First-principles data

At the r2SCAN+rVV10 level, the reaction O-Ni(acac)* + H2O + H2O → O-Ni(OH)* + Hacac + H2O (co-reactant's ligand exchange; following O-H* + Ni(acac)2 → O-Ni(acac)* + Hacac; the grafted Ni is bonded to one O and one OH of the surface) on α-cristobalite SiO2(101) with 4.9 single silanols per nm² (1.63 nm² cell) (remark: not checked against measurements) shows an energy of co-adsorbing both molecules ahead of reaction (negative when bound) of -1.73 eV, a net reaction energy including product desorption, from separated reactants to separated products of 1.19 eV, a pre-desorption reaction energy, from separated reactants to adsorbed products of -0.91 eV and a desorption energy E$_{des}$ of both volatile products of 2.10 eV.